Calculated properties

monoclinic Ba$_{4}$Ir$_{3}$O$_{10}$ (P2$_{1}$/c) by r2SCAN meta-GGA => crystallographic density D$_{x}$ 8.38 g/cm^3, E$_{compound}$ − E$_{competing}$ phases -7 meV/atom, atomization energy per atom 5.38 eV per atom, D(E$_{F}$) 0.24 per eV per atom
triclinic Mn$_{13}$Si$_{2}$ (P$\bar{1}$) by r2SCAN meta-GGA => crystallographic density D$_{x}$ 6.50 g/cm^3, E$_{compound}$ − E$_{competing}$ phases 80 meV/atom, atomization energy per atom 3.49 eV per atom, D(E$_{F}$) 0.64 per eV per atom
VI2Br (C2/m) by r2SCAN+rVV10 => crystallographic density D$_{x}$ 4.84 g/cm^3, E$_{compound}$ − E$_{competing}$ phases 9 meV/atom, atomization energy per atom 3.18 eV per atom
monoclinic Ca$_{2}$HgSe$_{3}$ (C2/c) by r2SCAN+rVV10 => crystallographic density D$_{x}$ 5.70 g/cm^3, E$_{compound}$ − E$_{competing}$ phases 96 meV/atom, atomization energy per atom 3.76 eV per atom
monoclinic Cu$_{2}$HgGeTeSe$_{3}$ (Cm) by r2SCAN+rVV10 => crystallographic density D$_{x}$ 6.56 g/cm^3, E$_{compound}$ − E$_{competing}$ phases 27 meV/atom, atomization energy per atom 3.18 eV per atom
Li2ScIn2 (I4/mmm) by r2SCAN meta-GGA => crystallographic density D$_{x}$ 4.84 g/cm^3, E$_{compound}$ − E$_{competing}$ phases 23 meV/atom, atomization energy per atom 2.81 eV per atom, D(E$_{F}$) 0.38 per eV per atom
triclinic GaSe$_{2}$ (P$\bar{1}$) by r2SCAN+D4 => crystallographic density D$_{x}$ 4.87 g/cm^3, E$_{compound}$ − E$_{competing}$ phases 89 meV/atom
orthorhombic CoCrTeO$_{6}$ (P2$_{1}$2$_{1}$2) by r2SCAN+U+rVV10 => crystallographic density D$_{x}$ 5.01 g/cm^3, E$_{compound}$ − E$_{competing}$ phases 144 meV/atom
rhombohedral hafnium disulfide (HfS$_{2}$) (R$\bar{3}$m) by r2SCAN+rVV10 => crystallographic density D$_{x}$ 5.47 g/cm^3, E$_{compound}$ − E$_{competing}$ phases 26 meV/atom, atomization energy per atom 6.06 eV per atom [measured: HfS2 (hexagonal, P-3m1): density 6.03 g/cm³ (theoretical density)]
trigonal KPr$_{2}$Te$_{3}$ (P$\bar{3}$m1) by r2SCAN+rVV10 => crystallographic density D$_{x}$ 5.49 g/cm^3, E$_{compound}$ − E$_{competing}$ phases 0 meV/atom, D(E$_{F}$) 0.29 per eV per atom
ThNi5Si3 (Cmcm) by r2SCAN meta-GGA => crystallographic density D$_{x}$ 8.20 g/cm^3, E$_{compound}$ − E$_{competing}$ phases 1 meV/atom, atomization energy per atom 5.49 eV per atom, D(E$_{F}$) 0.67 per eV per atom
monoclinic Y$_{3}$GaTe$_{2}$ (C2/m) by r2SCAN+rVV10 => crystallographic density D$_{x}$ 5.79 g/cm^3, E$_{compound}$ − E$_{competing}$ phases 14 meV/atom, atomization energy per atom 4.84 eV per atom, D(E$_{F}$) 0.22 per eV per atom